Compound  Case  Theory  Remark  log10 k_fwd (s⁻¹) at 200 °C  log10 k_fwd (s⁻¹) at 300 °C  log10 k_fwd (s⁻¹) at 400 °C  log10 of the reactive sticking probability at 300 °C, assuming no blocking by the layer
reaction Rh(CH2CHCHCH2)(Cp)* → Rh(CH2CHCHCH2)* + (Cp)* on Rh(211) precovered with 1.7 (Cp) per nm²  1.78 nm² cell  harmonic transition-state theory on r2SCAN+rVV10//rev-vdW-DF2  the same calculation in rev-vdW-DF2 missed its lab check on clean surfaces' barriers; the layer rearranges into a higher form than its reference, and a lower one may exist; the search may have missed a lower arrangement of the layer; the slab's lower magnetic state isn't used; may be too fast, as any rise to the separated fragments isn't counted  11.0  11.4  11.7  0.0